Computed values

Formula; Case; Theory; Remark; Result
phosphorene with a monoclinic Y2SiO5(20-1) overlayer, which rearranged; -; r2SCAN+rVV10; this method missed its lab check; film k-value (static, out-of-plane) 10.9
cubic Ag2MoO4(110) on top of cubic ZnS(110); -; r2SCAN+rVV10 with HSE06 band edges; -; "valence-band offset (Ag2MoO4 minus ZnS) -0.63 eV; conduction-band offset (Ag2MoO4 minus ZnS) -0.54 eV"
InAs/InAs0.75P0.25 on InAs(110); -; HSE06 + SOC; -; "conduction-band offset (InAs0.75P0.25 minus InAs) 0.071 eV; valence-band offset (InAs minus InAs0.75P0.25) 0.071 eV; calculated Eg(InAs) 0.300 eV; calculated Eg(InAs0.75P0.25) 0.442 eV"
cubic Ta(110) with a cubic CaF2(110) overlayer; -; r2SCAN+rVV10; this method missed its lab check; film k-value (static, out-of-plane) 6.98
Al(110)/ML WSi2N4 contact; -; r2SCAN+rVV10 with HSE06 band edges; this method failed a lab check: a barrier's change between two contacts, against spectra; "electron barrier height 0.833 eV; hole barrier height 1.861 eV"
Al(001)/B-ended VB2(0001) stack; -; r2SCAN+rVV10; -; "ideal work of separation (W_sep) 3.16 J m⁻²; Wad (capped at 2γ_metal) 2.39 J m⁻²; contact angle 0 deg; separation between the metal and substrate slabs 1.87 Å"
P_Si at the Ti(0001)/4H-SiC(0001) interface; 3.05 × 10¹⁴ atoms per square centimeter; r2SCAN; "a lone dopant may differ; an idealized interface; this method failed its lab check on Si and Ge"; "energy difference between the impurity substituting for Si in the 4H-SiC bulk region and the impurity at the main interface site (bulk minus interface) 1.61 eV; energy of the impurity substituting for Si in the fifth atomic layer of 4H-SiC, relative to the main interface site 1.38 eV; relative energy of the substitutional impurity on the Si site in the third atomic layer of 4H-SiC, referenced to the main interface site 0.93 eV; ΔE for Si-site substitution in atomic layer 1 of 4H-SiC, referenced to the main interface site 0.00 eV"
P63/mcm Hf5Si3(10-10) on P41212 MgAs4(100); -; r2SCAN+rVV10 with HSE06 band edges; this method failed a lab check: a barrier's change between two metals on one substrate; "electron barrier height 1.03 eV; hole barrier height 0.37 eV"
orthorhombic SrCaSi(100) with a cubic YZn(111) overlayer; -; r2SCAN+rVV10; -; "closest atomic contact across the interface 2.55 Å; interface dipole 2.13 eV"
Cd(0001)/Ti2N(101) stack; -; r2SCAN+rVV10; -; "ideal work of separation (W_sep) 2.15 J m⁻²; Wad (capped at 2γ_metal) 0.92 J m⁻²; contact angle 0 deg; separation between the metal and substrate slabs 1.95 Å"
orthorhombic RuB2(100)/rhombohedral KErS2(0001) interface; -; r2SCAN+rVV10 with HSE06 band edges; "this method failed a lab check: a barrier's change between two metals on one substrate; 4f levels left out"; "electron barrier height 2.95 eV; hole barrier height 0.24 eV"
diamond(001) covered by AuZn; -; r2SCAN with HSE06 band edges; this method failed its lab check; "electron barrier height 4.72 eV; hole barrier height 0.58 eV"
P21212 Pd7Se4(100) on I-42d ZnGeP2(100); -; r2SCAN+rVV10; this method failed a lab check: work of separation; separation work 1.93 J m⁻²
hexagonal ZrTe(10-10) with a cubic Ni(100) overlayer; -; r2SCAN+rVV10; -; "closest atomic contact across the interface 2.47 Å; work function difference (Ni minus ZrTe) 0.47 eV"
CuS2 on AlN(000-1); -; r2SCAN; -; interfacial energy 1.19 J m⁻²
rhombohedral NdAlO3(10-11) with a hexagonal Ti2AlN(0001) overlayer; -; r2SCAN+rVV10; -; "closest atomic contact across the interface 2.04 Å; interface dipole 1.63 eV"
Al0.6875Ga0.3125As0.1875Sb0.8125/InGaAs (In fraction 0.8125) heterojunction, strained to GaSb (001); -; HSE06 + SOC; -; "conduction-band offset (In0.8125Ga0.1875As minus Al0.6875Ga0.3125As0.1875Sb0.8125) -1.288 eV; valence-band offset (Al0.6875Ga0.3125As0.1875Sb0.8125 minus In0.8125Ga0.1875As) 0.173 eV; calculated Eg(Al0.6875Ga0.3125As0.1875Sb0.8125) 1.337 eV; calculated Eg(In0.8125Ga0.1875As) 0.221 eV"
tetragonal AgInS2(101) on top of tetragonal InGaSb2(100) [zincblende (110)]; -; r2SCAN+rVV10 with HSE06 band edges; -; "valence-band offset (AgInS2 minus InGaSb2) -1.15 eV; conduction-band offset (AgInS2 minus InGaSb2) 0.19 eV"
HgZnSe (Hg fraction 0.25)/ZnCdS (Zn fraction 0.1875) heterojunction, strained to InP (001); -; HSE06 + SOC; -; "conduction-band offset (Zn0.1875Cd0.8125S minus Hg0.25Zn0.75Se) 0.072 eV; valence-band offset (Hg0.25Zn0.75Se minus Zn0.1875Cd0.8125S) 0.711 eV; calculated Eg(Hg0.25Zn0.75Se) 1.369 eV; calculated Eg(Zn0.1875Cd0.8125S) 2.152 eV"
hexagonal MoTe2(0001) with an orthorhombic Cr3C(010) overlayer; -; r2SCAN+rVV10; this method failed a lab check: work of separation; separation work 1.74 J m⁻²
c-BN(001) covered by La3In; -; r2SCAN with HSE06 band edges; this method failed its lab check; "electron barrier height 4.43 eV; hole barrier height 1.35 eV"
CaHfO3 on top of GaN; -; r2SCAN with hybrid band edges; "a learned potential made the glass; this method failed a lab check: barrier for electrons"; conduction-edge offset (CaHfO3 relative to GaN) 1.641 eV
cubic YNiBi(100) with an orthorhombic Ba5Sb4(100) overlayer; -; r2SCAN+rVV10; -; "separation work 1.33 J m⁻²; closest atomic contact across the interface 2.55 Å; interface dipole 0.33 eV"
tetragonal CuInS2(110) on top of cubic SiGe(110); -; r2SCAN+rVV10 with dielectric-dependent hybrid r2SCAN band edges; not checked against measurements; "valence-band offset (CuInS2 minus SiGe) -0.81 eV; conduction-band offset (CuInS2 minus SiGe) -0.67 eV"